DFT results

Y-Ag compound YAg$_{5}$ (F$\bar{4}$3m, cubic) by DFT-r2SCAN => average Bader volume of Y 16.4 Å3, average Bader volume of Ag 20.1 Å3
Sn3Se2S2 (C2/m) by r2SCAN+rVV10 shifted to the HSE06 gap => calculated E$_{onset}$ − E$_{g}$ 0.02 eV, lowest photon energy with direct absorption coefficient α$_{dir}$ ≥ 10 μm⁻¹ 1.31 eV, linear absorption coefficient (direct transitions, 589 nm) 25 per μm, ideal solar cell efficiency η (thickness L = 0.5 μm, direct absorption) 22.7 %
C$_{13}$H$_{8}$ClF$_{2}$NO (P$\bar{1}$, triclinic) by r2SCAN+rVV10 => nitrogen 2p occupation number per atom 3.8, centre of gravity of the occupied N 2p states with respect to the top of the valence band -6.20 eV, chlorine 3p occupation number per atom 5.1, centre of gravity of the occupied Cl 3p states with respect to the top of the valence band -3.31 eV, fluorine 2p occupation number per atom 5.3, centre of gravity of the occupied F 2p states with respect to the top of the valence band -6.13 eV
La2Pt4Zn3In (P-4m2) by DFT-r2SCAN => 5d-projected local density of states at the Fermi level per eV per lanthanum atom 0.74, 4f-projected local density of states at the Fermi level per eV per lanthanum atom 0.11, 5d-projected local density of states at the Fermi level per eV per platinum atom 0.19, 3d-projected local density of states at the Fermi level per eV per zinc atom 0.011, 5s-projected local density of states at the Fermi level per eV per indium atom 0.099, 5p-projected local density of states at the Fermi level per eV per indium atom 0.64
VCuSb (I4/mmm) by DFT-r2SCAN => (ρλ)_max (worst transport axis) 34.2 ×10⁻¹⁶ Ω m²
Y-Mg-Ni compound Y$_{3}$MgNi$_{2}$ (P4/mmm, tetragonal) by DFT-r2SCAN => lightness (L*) 74, CIELAB a* (+ red, − green) -1, CIELAB yellow-blue coordinate b* 2, C* (CIELAB color) 2
lanthanum zinc selenide La$_{2}$ZnSe$_{4}$ (P2$_{1}$/m, monoclinic) by r2SCAN+rVV10 => V/N 26 Å3/atom
C$_{6}$I$_{2}$F$_{4}$ (P2$_{1}$/c, monoclinic) by r2SCAN+rVV10 => average Bader volume of C 9.0 Å3, average Bader volume of I 41.7 Å3, average Bader volume of F 15.1 Å3